Relaxed structures from a DFT study of a vacancy of O at the 180° domain wall on (010) in polar orthorhombic (Pca21) HfO2

They can include metastable forms and reference structures, such as a clean host or a free molecule. Learned potentials proposed many of the starting structures, and made any amorphous part.

The defect with the wall at one place (Hf72O143, charge +1, net moment 1 μB), relaxed in r2SCAN+rVV10:
215
Lattice="5.0433 5.2312 0 -5.0433 5.2312 0 -0.0006 0.0002 45.3435" pbc="T T T"
O -1.243 1.556 -0.004
O -1.243 6.787 -0.003
Hf 0.089 2.531 1.224
Hf -2.436 5.328 1.223
Hf 2.607 5.329 1.223
Hf 0.089 7.762 1.225
O 1.809 1.891 2.233
O -0.711 5.962 2.231
O 4.332 5.962 2.231
O 1.809 7.122 2.233
O -0.8 3.385 2.817
O -3.321 4.468 2.817
O 1.723 4.468 2.817
O -0.8 8.617 2.818
Hf -2.519 2.77 3.887
Hf 2.524 2.77 3.887
Hf 0.002 5.083 3.885
Hf 0.002 10.314 3.886
O -1.24 1.417 4.866
O -3.762 6.434 4.866
O 1.281 6.434 4.866
O -1.24 6.648 4.866
O 1.277 3.828 5.239
O -1.244 4.022 5.239
O 3.799 4.022 5.238
O 1.277 9.06 5.239
Hf 0.019 2.453 6.229
Hf -2.503 5.396 6.23
Hf 2.541 5.396 6.23
Hf 0.019 7.684 6.229
O 1.834 1.919 7.216
O -0.687 5.928 7.216
O 4.356 5.928 7.216
O 1.834 7.151 7.216
O -0.685 3.312 7.919
O -3.207 4.534 7.919
O 1.837 4.534 7.919
O -0.685 8.543 7.919
Hf -2.498 2.777 8.906
Hf 2.545 2.777 8.906
Hf 0.023 5.067 8.905
Hf 0.023 10.299 8.905
O -1.238 1.403 9.897
O -3.76 6.439 9.897
O 1.284 6.439 9.897
O -1.238 6.634 9.896
O 1.288 3.815 10.269
O -1.233 4.028 10.269
O 3.81 4.028 10.269
O 1.288 9.046 10.269
Hf 0.012 2.461 11.248
Hf -2.51 5.38 11.249
Hf 2.533 5.38 11.249
Hf 0.012 7.692 11.248
O 1.731 1.845 12.319
O -0.79 5.995 12.319
O 4.254 5.995 12.319
O 1.731 7.077 12.319
O -0.698 3.341 12.901
O -3.219 4.499 12.903
O 1.824 4.499 12.903
O -0.698 8.573 12.902
Hf -2.416 2.699 13.91
Hf -4.94 5.135 13.911
Hf 0.103 5.135 13.911
Hf -2.416 7.93 13.91
O -1.257 1.456 15.15
O 1.299 3.675 15.138
O -1.221 4.153 15.142
O 3.822 4.153 15.141
O -1.257 6.687 15.15
O 1.299 8.907 15.138
O -3.779 6.373 15.156
O 1.264 6.373 15.156
Hf -0.046 2.694 16.338
Hf -2.57 5.13 16.339
Hf 2.474 5.13 16.338
Hf -0.046 7.925 16.338
O -1.774 3.326 17.375
O -4.294 4.492 17.376
O 0.749 4.492 17.376
O -1.774 8.556 17.374
O 0.799 1.852 17.98
O -1.722 5.965 17.98
O 3.322 5.966 17.98
O 0.799 7.083 17.98
Hf 0.02 0.137 19.005
Hf 0.02 5.368 19.006
Hf -2.501 7.68 19.004
Hf 2.542 7.679 19.004
O 1.277 3.806 20.014
O -1.244 4.008 20.016
O 3.799 4.009 20.013
O 1.277 9.037 20.014
O -1.265 1.389 20.393
O -3.786 6.427 20.392
O 1.257 6.425 20.392
O -1.265 6.619 20.392
Hf 0.009 2.761 21.347
Hf -2.516 5.053 21.346
Hf 2.531 5.051 21.347
Hf 0.007 7.993 21.348
O -1.808 3.299 22.363
O -4.338 4.519 22.357
O 0.714 4.513 22.364
O -1.815 8.522 22.357
O 0.695 1.912 23.078
O -1.831 5.898 23.077
O 3.222 5.9 23.075
O 0.699 7.138 23.072
Hf 0.007 0.153 24.028
Hf -0.004 5.38 24.024
Hf -2.524 7.666 24.028
Hf 2.53 7.657 24.022
O 1.266 3.819 25.049
O -1.239 3.981 25.044
O 3.794 3.991 25.016
O 1.282 9.052 25.009
O -1.271 1.379 25.434
O -3.795 6.442 25.445
O 1.247 6.427 25.426
O -1.272 6.611 25.417
Hf 2.525 5.054 26.349
Hf 0.014 7.988 26.345
Hf -0.001 2.759 26.387
Hf -2.517 5.046 26.355
O -4.352 4.521 27.338
O -1.819 3.304 27.402
O 0.727 4.487 27.432
O -1.799 8.543 27.363
O -1.829 5.929 28.066
O 3.175 5.913 28.085
O 0.667 7.152 28.093
O 0.675 1.881 28.159
Hf -0.059 0.096 29.003
Hf -0.051 5.388 29.045
Hf -2.546 7.707 28.997
Hf 2.502 7.67 29.07
O 3.717 4.011 30.03
O 1.21 9.084 30.029
O 1.211 3.713 30.114
O -1.323 4.046 30.057
O -1.191 1.393 30.43
O 1.21 6.426 30.431
O -1.437 6.651 30.46
Hf -2.584 5.072 31.443
Hf 2.486 5.053 31.427
Hf -0.068 8.019 31.412
Hf -0.12 2.862 31.48
O 0.622 9.815 32.335
O 3.204 3.347 32.419
O -1.909 3.357 32.4
O 0.654 4.577 32.416
O 0.739 1.889 33.003
O -1.845 5.944 33.107
O 3.192 5.981 33.079
O 0.655 7.188 33.102
Hf -0.046 0.179 34.097
Hf -0.039 5.428 34.127
Hf -2.546 7.695 34.114
Hf 2.465 7.692 34.138
O 1.208 3.845 35.045
O -1.315 4.029 35.049
O 1.201 9.094 35.041
O 3.732 4.036 35.056
O -1.288 1.409 35.442
O -3.822 6.473 35.423
O 1.233 6.48 35.46
O -1.293 6.646 35.465
Hf -0.04 2.803 36.448
Hf -2.564 5.087 36.447
Hf 2.484 5.076 36.454
Hf -0.04 8.043 36.458
O -1.87 3.323 37.397
O 3.18 3.325 37.409
O -4.386 4.565 37.403
O 0.657 4.561 37.401
O 0.676 1.936 38.112
O -1.852 5.944 38.119
O 3.196 5.949 38.114
O 0.669 7.171 38.121
Hf -0.028 0.182 39.132
Hf -0.029 5.412 39.129
Hf -2.55 7.699 39.132
Hf 2.493 7.703 39.128
O 1.223 3.843 40.085
O -1.299 4.036 40.084
O 3.745 4.037 40.086
O 1.223 9.076 40.085
O -1.278 1.427 40.462
O -3.8 6.454 40.464
O 1.244 6.454 40.463
O -1.278 6.657 40.465
Hf -0.011 2.783 41.474
Hf -2.533 5.095 41.472
Hf 2.51 5.096 41.472
Hf -0.011 8.014 41.473
O -1.754 3.38 42.496
O -4.274 4.498 42.497
O 0.769 4.498 42.496
O -1.753 8.611 42.497
O 0.722 1.908 43.103
O -1.799 5.969 43.102
O 3.245 5.97 43.101
O 0.722 7.139 43.103
Hf -0.072 0.103 44.139
Hf -0.072 5.334 44.14
Hf -2.59 7.768 44.14
Hf 2.452 7.768 44.14
O 1.244 3.777 45.328
O -1.278 4.089 45.322
O 3.765 4.089 45.322
O -3.764 6.31 45.337
O 1.28 6.31 45.336
O 1.244 9.008 45.328

The defect with the wall at one place (Hf72O143, charge +1, net moment 1 μB), relaxed in r2SCAN+rVV10:
215
Lattice="5.0433 5.2312 0 -5.0433 5.2312 0 -0.0006 0.0002 45.3435" pbc="T T T"
O -1.328 1.556 0.003
O 1.229 3.775 0.015
O -1.291 4.089 0.023
O 3.752 4.089 0.023
O -3.851 6.308 0.007
O 1.192 6.308 0.007
O -1.328 6.787 0.004
O 1.229 9.006 0.015
Hf 0.019 2.536 1.204
Hf -2.499 5.333 1.205
Hf 2.544 5.333 1.204
Hf 0.02 7.768 1.203
O 1.749 1.907 2.241
O -0.774 5.97 2.244
O 4.27 5.969 2.242
O 1.749 7.137 2.241
O -0.818 3.379 2.846
O -3.341 4.496 2.846
O 1.703 4.496 2.847
O -0.818 8.611 2.847
Hf -2.559 2.781 3.87
Hf 2.485 2.782 3.87
Hf -0.037 5.095 3.872
Hf -0.038 10.326 3.871
O -1.292 1.425 4.879
O -3.813 6.453 4.88
O 1.229 6.452 4.881
O -1.292 6.658 4.882
O 1.251 3.842 5.259
O -1.272 4.037 5.257
O 3.772 4.036 5.259
O 1.251 9.074 5.258
Hf -0.02 2.467 6.211
Hf -2.541 5.412 6.212
Hf 2.503 5.41 6.214
Hf -0.019 7.702 6.215
O 1.797 1.935 7.232
O -0.722 5.948 7.229
O 4.326 5.943 7.225
O 1.805 7.169 7.223
O -0.706 3.324 7.934
O -3.227 4.564 7.941
O 1.817 4.56 7.943
O -0.699 8.553 7.946
Hf -2.528 2.81 8.885
Hf 2.514 2.801 8.896
Hf -0.01 5.075 8.889
Hf -0.004 10.317 8.896
O -1.276 1.414 9.878
O -3.79 6.471 9.92
O 1.241 6.479 9.883
O -1.281 6.638 9.901
O 1.267 3.843 10.298
O -1.257 4.035 10.287
O 3.79 4.027 10.295
O 1.274 9.092 10.302
Hf -0.022 2.462 11.229
Hf -2.522 5.409 11.246
Hf 2.514 5.427 11.216
Hf 0.011 7.69 11.204
O 4.321 5.941 12.236
O 1.822 7.186 12.241
O 1.736 1.886 12.341
O -0.717 5.979 12.264
O -0.727 3.345 12.924
O 1.823 4.575 12.927
O -0.658 8.585 12.943
O -3.19 4.581 13.008
Hf -2.499 2.786 13.931
Hf 2.596 2.86 13.862
Hf -0.009 5.051 13.915
Hf 0.017 10.3 13.899
O -1.13 1.418 14.882
O 1.266 6.425 14.911
O -1.375 6.622 14.913
O 1.264 3.711 15.227
O -1.24 4.009 15.312
O 3.799 4.044 15.285
O 1.266 9.082 15.315
Hf -0.02 2.474 16.345
Hf -2.506 5.326 16.34
Hf 2.528 5.387 16.297
Hf -0.024 7.668 16.273
O 1.802 1.879 17.182
O 1.811 7.15 17.249
O -0.697 5.911 17.257
O 4.306 5.926 17.276
O 1.75 4.484 17.911
O -0.747 8.533 17.941
O -0.767 3.31 17.979
O -3.258 4.519 18.004
Hf -2.581 2.756 18.998
Hf 2.479 2.757 18.955
Hf -0.048 5.052 18.993
Hf -0.05 10.276 18.987
O -1.294 1.378 19.924
O -3.815 6.44 19.897
O 1.23 6.426 19.916
O -1.295 6.608 19.908
O 1.21 3.817 20.294
O -1.318 3.988 20.326
O 3.715 3.98 20.298
O 1.195 9.051 20.333
Hf -0.043 2.433 21.314
Hf -2.574 5.382 21.313
Hf 2.48 5.378 21.319
Hf -0.053 7.655 21.321
O 1.782 1.91 22.263
O -0.746 5.898 22.267
O 4.307 5.897 22.264
O 1.777 7.136 22.27
O -0.752 3.289 22.985
O -3.273 4.518 22.985
O 1.761 4.512 22.978
O -0.76 8.528 22.979
Hf -2.574 2.76 23.994
Hf 2.466 2.76 23.995
Hf -0.055 5.049 23.995
Hf -0.051 10.282 23.996
O -1.302 1.387 24.95
O -1.303 6.619 24.949
O -3.824 6.425 24.95
O 1.218 6.423 24.95
O 1.198 3.804 25.328
O -1.323 4.008 25.329
O 3.72 4.007 25.326
O 1.198 9.035 25.328
Hf -0.067 2.448 26.338
Hf -2.588 5.367 26.337
Hf 2.455 5.366 26.336
Hf -0.067 7.678 26.338
O 1.676 1.851 27.362
O -0.847 5.964 27.362
O 4.197 5.964 27.362
O 1.676 7.082 27.362
O -0.796 3.324 27.968
O -3.319 4.49 27.965
O 1.724 4.491 27.965
O -0.796 8.556 27.966
Hf -2.524 2.692 29.005
Hf 2.519 2.693 29.005
Hf 0.001 5.128 29.004
Hf 0.001 10.36 29.004
O -1.312 1.455 30.193
O 1.174 3.675 30.205
O -1.349 4.152 30.201
O 3.695 4.152 30.201
O -3.832 6.372 30.186
O 1.211 6.372 30.186
O -1.312 6.686 30.193
O 1.174 8.906 30.204
Hf -0.154 2.699 31.433
Hf -2.673 5.135 31.432
Hf 2.371 5.135 31.431
Hf -0.154 7.93 31.433
O -1.871 3.341 32.442
O 3.172 3.341 32.442
O 0.649 4.499 32.44
O 0.649 9.73 32.44
O 0.742 1.845 33.024
O -1.78 5.995 33.024
O 3.263 5.995 33.024
O 0.742 7.077 33.025
Hf -0.06 0.148 34.094
Hf -0.06 5.38 34.094
Hf -2.582 7.692 34.096
Hf 2.461 7.692 34.096
O 1.185 3.814 35.074
O -1.337 4.028 35.074
O 3.707 4.028 35.074
O 1.185 9.045 35.074
O -1.332 1.403 35.446
O -3.854 6.439 35.446
O 1.19 6.439 35.446
O -1.332 6.634 35.446
Hf -0.072 2.777 36.438
Hf -2.593 5.067 36.438
Hf 2.451 5.067 36.438
Hf -0.071 8.008 36.438
O -1.884 3.312 37.425
O 3.159 3.312 37.425
O 0.637 4.533 37.425
O 0.637 9.764 37.425
O 0.639 1.918 38.127
O -1.883 5.928 38.127
O 3.161 5.928 38.127
O 0.639 7.15 38.127
Hf -0.067 0.164 39.114
Hf -0.067 5.395 39.114
Hf -2.589 7.684 39.114
Hf 2.454 7.684 39.115
O 1.196 3.827 40.105
O -1.326 4.021 40.105
O 3.717 4.021 40.105
O 1.196 9.059 40.105
O -1.33 1.416 40.477
O -3.852 6.433 40.477
O 1.191 6.433 40.477
O -1.33 6.647 40.477
Hf -0.052 2.769 41.457
Hf -2.573 5.082 41.458
Hf 2.47 5.082 41.458
Hf -0.052 8 41.457
O -1.771 3.384 42.526
O -4.293 4.467 42.526
O 0.75 4.467 42.526
O -1.771 8.615 42.526
O 0.664 1.89 43.11
O -1.858 5.961 43.112
O 3.185 5.961 43.112
O 0.664 7.121 43.11
Hf 2.383 2.53 44.119
Hf -0.135 5.328 44.121
Hf 4.908 5.328 44.121
Hf 2.383 7.761 44.119

The defect with the wall at one place (Hf72O143, charge +1, net moment 1 μB), relaxed in r2SCAN+rVV10:
215
Lattice="5.0433 5.2312 0 -5.0433 5.2312 0 -0.0006 0.0002 45.3435" pbc="T T T"
O -1.272 1.545 -0.004
O 1.272 3.767 0.005
O -1.251 4.078 -0.002
O 3.793 4.078 -0.002
O -1.272 6.777 -0.004
O 1.272 8.998 0.005
Hf 0.074 2.522 1.199
Hf -2.45 5.318 1.198
Hf 2.593 5.318 1.198
Hf 0.074 7.753 1.199
O 1.798 1.884 2.232
O -0.723 5.95 2.23
O 4.32 5.95 2.23
O 1.798 7.115 2.231
O -0.779 3.362 2.83
O -3.3 4.472 2.83
O 1.743 4.472 2.831
O -0.779 8.593 2.83
Hf -2.514 2.76 3.865
Hf 2.529 2.76 3.865
Hf 0.007 5.074 3.864
Hf 0.007 10.305 3.864
O -1.246 1.404 4.87
O -3.767 6.427 4.87
O 1.276 6.427 4.869
O -1.246 6.636 4.87
O 1.291 3.817 5.244
O -1.23 4.014 5.244
O 3.813 4.015 5.243
O 1.291 9.048 5.244
Hf 0.023 2.445 6.208
Hf -2.499 5.384 6.209
Hf 2.544 5.385 6.208
Hf 0.023 7.676 6.208
O 1.833 1.904 7.222
O -0.687 5.924 7.221
O 4.354 5.925 7.223
O 1.833 7.136 7.222
O -0.669 3.299 7.923
O -3.19 4.527 7.923
O 1.851 4.527 7.922
O -0.67 8.532 7.922
Hf -2.483 2.767 8.885
Hf 2.559 2.771 8.883
Hf 0.038 5.058 8.883
Hf 0.038 10.289 8.884
O -1.233 1.394 9.909
O -3.755 6.431 9.906
O 1.29 6.427 9.904
O -1.234 6.627 9.899
O 1.314 3.799 10.276
O -1.208 4.024 10.272
O 3.834 4.028 10.271
O 1.313 9.031 10.272
Hf 0.026 2.451 11.229
Hf -2.494 5.371 11.228
Hf 2.544 5.369 11.236
Hf 0.024 7.683 11.227
O 1.714 1.813 12.345
O -0.796 6.002 12.328
O 1.717 7.05 12.336
O 4.231 6.015 12.354
O -0.673 3.347 12.897
O -3.188 4.482 12.898
O 1.84 4.486 12.909
O -0.683 8.578 12.887
Hf -2.37 2.682 13.874
Hf -4.899 5.119 13.885
Hf 0.12 5.122 13.89
Hf -2.39 7.934 13.886
O 3.867 4.151 15.133
O -1.273 6.68 15.136
O 1.352 8.871 15.123
O -1.281 1.462 15.186
O 1.335 3.648 15.164
O -1.165 4.135 15.164
O -3.805 6.345 15.2
O 1.238 6.335 15.184
Hf -2.542 5.113 16.319
Hf 2.501 5.125 16.313
Hf -0.007 7.892 16.305
Hf -0.029 2.667 16.352
O -1.721 3.349 17.427
O -4.257 4.463 17.35
O -1.698 8.587 17.378
O 0.837 4.42 17.461
O -1.687 6.008 17.926
O 3.311 5.981 17.958
O 0.81 7.063 17.966
O 0.785 1.803 18.051
Hf -0.032 0.056 18.947
Hf -2.529 7.736 18.938
Hf -0.025 5.35 18.983
Hf 2.533 7.681 19.017
O 3.714 4.037 20.009
O -1.321 4.076 20.04
O 1.211 9.031 20.007
O 1.21 3.663 20.101
O -1.179 1.409 20.364
O 1.209 6.39 20.369
O -1.451 6.666 20.399
Hf 2.479 5.048 21.395
Hf -2.593 5.08 21.402
Hf -0.075 8.002 21.376
Hf -0.136 2.854 21.456
O 0.62 9.806 22.301
O 3.21 3.346 22.393
O -1.916 3.362 22.372
O 0.661 4.566 22.391
O 0.749 1.877 22.962
O 3.205 5.987 23.032
O -1.833 5.946 23.061
O 0.665 7.175 23.058
Hf -0.047 0.172 24.056
Hf -0.041 5.423 24.09
Hf -2.547 7.691 24.076
Hf 2.463 7.689 24.101
O 1.206 3.839 25.013
O -1.318 4.026 25.014
O 3.729 4.033 25.021
O 1.198 9.088 25.006
O -1.292 1.403 25.406
O -3.826 6.467 25.388
O 1.229 6.477 25.425
O -1.297 6.642 25.43
Hf -0.045 2.798 26.409
Hf -2.57 5.081 26.409
Hf 2.479 5.07 26.416
Hf -0.046 8.04 26.42
O -1.883 3.313 27.357
O 3.168 3.316 27.369
O -4.397 4.566 27.363
O 0.644 4.562 27.361
O 0.668 1.935 28.082
O -1.861 5.936 28.088
O 3.187 5.94 28.084
O 0.66 7.17 28.091
Hf -0.028 0.184 29.096
Hf -0.029 5.414 29.093
Hf -2.549 7.689 29.096
Hf 2.493 7.692 29.092
O 1.225 3.854 30.03
O -1.297 4.017 30.03
O 3.747 4.019 30.031
O 1.225 9.086 30.03
O -1.282 1.4 30.438
O -3.804 6.473 30.44
O 1.24 6.472 30.439
O -1.282 6.63 30.441
Hf -0.027 2.799 31.423
Hf -2.548 5.071 31.422
Hf 2.494 5.072 31.422
Hf -0.027 8.03 31.422
O -1.862 3.311 32.38
O 3.181 3.31 32.38
O -4.383 4.559 32.381
O 0.66 4.559 32.381
O 0.671 1.937 33.109
O -1.851 5.931 33.109
O 3.193 5.931 33.108
O 0.671 7.168 33.109
Hf -0.017 0.18 34.103
Hf -0.017 5.412 34.103
Hf -2.538 7.687 34.103
Hf 2.505 7.687 34.103
O 1.24 3.851 35.051
O -1.282 4.014 35.051
O 3.762 4.014 35.051
O 1.24 9.082 35.051
O -1.274 1.398 35.458
O -3.795 6.467 35.458
O 1.248 6.467 35.458
O -1.274 6.629 35.458
Hf -0.014 2.794 36.432
Hf -2.536 5.07 36.431
Hf 2.507 5.07 36.431
Hf -0.014 8.025 36.432
O -1.841 3.314 37.407
O -4.362 4.549 37.407
O 0.681 4.548 37.407
O -1.841 8.546 37.407
O 0.679 1.932 38.124
O -1.842 5.93 38.124
O 3.201 5.93 38.124
O 0.679 7.163 38.124
Hf -0.018 0.172 39.111
Hf -0.018 5.403 39.111
Hf -2.539 7.689 39.11
Hf 2.504 7.689 39.11
O 1.243 3.835 40.091
O -1.278 4.024 40.091
O 3.765 4.025 40.091
O 1.243 9.066 40.091
O -1.278 1.418 40.468
O -3.799 6.441 40.468
O 1.244 6.441 40.468
O -1.277 6.65 40.468
Hf -0.001 2.773 41.453
Hf -2.523 5.085 41.451
Hf 2.52 5.084 41.451
Hf -0.001 8.004 41.452
O -1.728 3.382 42.51
O -4.248 4.475 42.51
O 0.795 4.475 42.51
O -1.727 8.614 42.51
O 0.715 1.895 43.102
O -1.806 5.962 43.101
O 3.237 5.962 43.101
O 0.715 7.126 43.102
Hf -0.084 0.093 44.115
Hf -0.084 5.325 44.115
Hf -2.603 7.758 44.116
Hf 2.44 7.758 44.116
O -3.793 6.3 45.336
O 1.25 6.3 45.336

The defect with the wall at one place (Hf72O143, charge +1, net moment 1 μB), relaxed in r2SCAN+rVV10:
215
Lattice="5.0433 5.2312 0 -5.0433 5.2312 0 -0.0006 0.0002 45.3435" pbc="T T T"
O 1.266 3.769 -0.001
O -1.256 4.079 0
O 3.788 4.079 0
O 1.266 9 -0.001
Hf 0.072 2.526 1.202
Hf -2.45 5.322 1.202
Hf 2.594 5.322 1.202
Hf 0.072 7.757 1.202
O 1.797 1.892 2.23
O -0.724 5.957 2.231
O 4.319 5.957 2.231
O 1.797 7.123 2.23
O -0.786 3.37 2.83
O -3.308 4.479 2.83
O 1.735 4.479 2.83
O -0.786 8.601 2.83
Hf -2.523 2.768 3.869
Hf 2.52 2.768 3.869
Hf -0.001 5.08 3.869
Hf -0.001 10.311 3.869
O -1.254 1.411 4.868
O -3.776 6.437 4.868
O 1.268 6.437 4.868
O -1.254 6.642 4.868
O 1.28 3.828 5.245
O -1.241 4.021 5.245
O 3.802 4.02 5.245
O 1.28 9.059 5.245
Hf 0.012 2.453 6.211
Hf -2.509 5.396 6.211
Hf 2.534 5.396 6.211
Hf 0.012 7.684 6.211
O 1.833 1.922 7.213
O -0.689 5.927 7.214
O 4.355 5.926 7.213
O 1.833 7.153 7.214
O -0.682 3.305 7.929
O -3.204 4.543 7.929
O 1.84 4.543 7.929
O -0.682 8.537 7.929
Hf -2.509 2.786 8.89
Hf 2.535 2.786 8.89
Hf 0.013 5.063 8.89
Hf 0.012 10.294 8.89
O -1.256 1.39 9.88
O -3.777 6.458 9.881
O 1.265 6.456 9.883
O -1.256 6.623 9.884
O 1.284 3.837 10.285
O -1.238 4.012 10.284
O 3.805 4.009 10.284
O 1.283 9.07 10.284
Hf 0.011 2.448 11.22
Hf -2.512 5.401 11.22
Hf 2.533 5.397 11.224
Hf 0.011 7.682 11.223
O 1.824 1.914 12.246
O -0.699 5.937 12.247
O 4.354 5.929 12.235
O 1.83 7.147 12.238
O -0.67 3.306 12.945
O -3.191 4.547 12.947
O 1.856 4.541 12.954
O -0.663 8.534 12.955
Hf -2.491 2.791 13.893
Hf 2.558 2.776 13.907
Hf 0.03 5.062 13.899
Hf 0.034 10.302 13.901
O -1.248 1.407 14.901
O -3.758 6.436 14.949
O 1.273 6.445 14.919
O -1.241 6.638 14.954
O 1.304 3.8 15.298
O -1.22 4.048 15.29
O 3.828 4.035 15.292
O 1.309 9.045 15.297
Hf -0.002 2.454 16.246
Hf 2.534 5.387 16.232
Hf 0.033 7.698 16.238
Hf -2.508 5.376 16.277
O 4.22 6.003 17.312
O 1.717 7.063 17.348
O 1.629 1.792 17.434
O -0.855 6.083 17.44
O -0.741 3.387 17.873
O -3.216 4.49 17.935
O 1.817 4.477 17.905
O -0.659 8.633 17.907
Hf -2.423 2.718 18.92
Hf 0.115 5.066 18.896
Hf -2.348 7.97 18.857
Hf 0.079 10.374 18.897
O -1.041 1.508 20.029
O 3.77 4.196 20.147
O 1.259 3.484 20.157
O -1.252 4.196 20.168
O 1.258 6.319 20.158
O 1.259 8.896 20.158
O -1.486 6.739 20.286
Hf -2.605 5.141 21.418
Hf 2.402 5.065 21.419
Hf -0.103 7.949 21.395
Hf -0.177 2.74 21.457
O -1.868 3.4 22.407
O 3.257 3.385 22.441
O 0.699 4.478 22.409
O 0.689 9.721 22.379
O 0.885 1.794 22.883
O 3.369 6.08 22.877
O -1.706 6 23.005
O 0.797 7.064 22.968
Hf -0.019 0.145 24.038
Hf -0.017 5.387 24.083
Hf -2.524 7.684 24.069
Hf 2.484 7.697 24.076
O 1.213 3.8 25.017
O -1.311 4.034 25.023
O 3.737 4.047 25.025
O 1.208 9.044 25.018
O -1.285 1.406 25.362
O -3.811 6.435 25.367
O 1.245 6.445 25.396
O -1.278 6.637 25.415
Hf -0.041 2.776 26.408
Hf -2.56 5.069 26.413
Hf 2.487 5.061 26.416
Hf -0.035 8.021 26.422
O -1.863 3.301 27.36
O 3.186 3.305 27.369
O -4.378 4.547 27.367
O 0.661 4.541 27.361
O 0.693 1.914 28.07
O -1.837 5.927 28.081
O 3.216 5.936 28.069
O 0.687 7.146 28.078
Hf -0.013 0.169 29.095
Hf -0.015 5.397 29.091
Hf -2.536 7.677 29.095
Hf 2.507 7.68 29.092
O 1.235 3.837 30.029
O -1.286 4.007 30.029
O 3.757 4.009 30.029
O 1.236 9.07 30.03
O -1.27 1.389 30.433
O -3.792 6.459 30.435
O 1.253 6.457 30.433
O -1.269 6.619 30.436
Hf -0.017 2.787 31.424
Hf -2.538 5.06 31.424
Hf 2.505 5.06 31.423
Hf -0.016 8.017 31.423
O -1.851 3.299 32.379
O -4.373 4.548 32.379
O 0.67 4.547 32.379
O -1.851 8.53 32.379
O 0.682 1.925 33.106
O -1.84 5.921 33.106
O 3.204 5.922 33.105
O 0.682 7.156 33.105
Hf -0.008 0.169 34.104
Hf -0.008 5.401 34.104
Hf -2.53 7.677 34.104
Hf 2.513 7.677 34.105
O 1.246 3.841 35.05
O -1.275 4.005 35.05
O 3.768 4.006 35.05
O 1.246 9.072 35.05
O -1.265 1.389 35.456
O -3.787 6.458 35.457
O 1.256 6.458 35.456
O -1.265 6.62 35.457
Hf -0.008 2.785 36.434
Hf -2.529 5.061 36.434
Hf 2.514 5.061 36.434
Hf -0.008 8.017 36.434
O -1.835 3.306 37.406
O -4.357 4.541 37.406
O 0.686 4.541 37.406
O -1.835 8.537 37.406
O 0.685 1.924 38.123
O -1.836 5.923 38.123
O 3.207 5.923 38.123
O 0.686 7.155 38.123
Hf -0.013 0.165 39.112
Hf -0.013 5.396 39.112
Hf -2.535 7.683 39.112
Hf 2.509 7.683 39.112
O 1.246 3.828 40.09
O -1.276 4.019 40.09
O 3.767 4.019 40.09
O 1.246 9.059 40.09
O -1.273 1.412 40.467
O -3.794 6.435 40.467
O 1.249 6.435 40.467
O -1.272 6.643 40.467
Hf 0.001 2.768 41.454
Hf -2.521 5.079 41.454
Hf 2.523 5.079 41.454
Hf 0.001 7.999 41.454
O -1.728 3.375 42.509
O -4.25 4.472 42.509
O 0.794 4.472 42.509
O -1.728 8.607 42.509
O 0.717 1.89 43.102
O -1.805 5.957 43.102
O 3.238 5.957 43.102
O 0.717 7.121 43.102
Hf -0.081 0.091 44.119
Hf -0.081 5.322 44.119
Hf -2.603 7.757 44.119
Hf 2.44 7.757 44.119
O -1.27 1.547 45.338
O -3.791 6.302 45.338
O 1.252 6.302 45.338
O -1.269 6.778 45.338
